dielectric-dependent PBE0 run on a-GaYO3/SiGe (remark: a learned potential made the glass; this method failed its lab check) finished: calculated gate dielectric bandgap = 5.423 eV